Crystal & Space group & lab value & Theory & Result \\
\hline
CaMo6O12 & I4/m & - & DFT-HSE06 & ρ 6.16 g cm⁻³ \\
Mo1 Tc2 V6 & I4/mmm, #139 & - & DFT-r2SCAN & ρ 8.12 g cm⁻³; decomposition energy ΔE$_d$ (compound minus competing phases) 5 meV per atom; E$_{coh}$ per atom 5.42 eV/atom; total density of states (TDOS) at E$_F$ 0.64 per eV per atom \\
Al4 Ba6 Mg19 & I4/mmm, #139 & - & DFT-r2SCAN & ρ 2.81 g cm⁻³; decomposition energy ΔE$_d$ (compound minus competing phases) 14 meV per atom; E$_{coh}$ per atom 2.15 eV/atom; total density of states (TDOS) at E$_F$ 0.46 per eV per atom \\
γ-sodium aluminate & - & NaAlO2 (β, Pna21): density 2.693 g/cm³ & DFT-r2SCAN & ρ 2.74 g cm⁻³; decomposition energy ΔE$_d$ (compound minus competing phases) -102 meV per atom; E$_{coh}$ per atom 5.40 eV/atom \\
Ga1 O5 Re1 & P2$_1$2$_1$2$_1$, #19 & - & DFT-r2SCAN & ρ 4.82 g cm⁻³; decomposition energy ΔE$_d$ (compound minus competing phases) 99 meV per atom; E$_{coh}$ per atom 5.24 eV/atom \\
Br2 Se4 Ti3 & C2/m, #12 & - & DFT-PBEsol & ρ 5.19 g cm⁻³; decomposition energy ΔE$_d$ (compound minus competing phases) 41 meV per atom; total density of states (TDOS) at E$_F$ 0.67 per eV per atom \\
Ag2 Cs1 Pd1 Rb1 Te3 & Cmce, #64 & - & r2SCAN+rVV10 & ρ 6.26 g cm⁻³; decomposition energy ΔE$_d$ (compound minus competing phases) 66 meV per atom; E$_{coh}$ per atom 3.10 eV/atom; total density of states (TDOS) at E$_F$ 0.39 per eV per atom \\
Co1 Pt2 & I4/mmm, #139 & - & DFT-r2SCAN & ρ 17.73 g cm⁻³; decomposition energy ΔE$_d$ (compound minus competing phases) -10 meV per atom; E$_{coh}$ per atom 5.52 eV/atom; total density of states (TDOS) at E$_F$ 0.63 per eV per atom \\
FeV2O4 & Fd-3m & density 4.89 g/cm³ (spinel, X-ray density) & r2SCAN+U & ρ 4.83 g cm⁻³; decomposition energy ΔE$_d$ (compound minus competing phases) -31 meV per atom \\
LiTiB3 & R-3m & - & DFT-r2SCAN & ρ 2.96 g cm⁻³; decomposition energy ΔE$_d$ (compound minus competing phases) 2 meV per atom; E$_{coh}$ per atom 5.73 eV/atom; total density of states (TDOS) at E$_F$ 0.10 per eV per atom \\
B4 In2 Sc3 & P$\bar{3}$m1, #164 & - & DFT-r2SCAN & ρ 5.24 g cm⁻³; decomposition energy ΔE$_d$ (compound minus competing phases) 94 meV per atom; E$_{coh}$ per atom 5.29 eV/atom; total density of states (TDOS) at E$_F$ 0.54 per eV per atom \\
Sc8Hf2N9 & P-1 & - & DFT-r2SCAN & ρ 6.10 g cm⁻³; decomposition energy ΔE$_d$ (compound minus competing phases) 15 meV per atom; E$_{coh}$ per atom 6.70 eV/atom; total density of states (TDOS) at E$_F$ 0.20 per eV per atom \\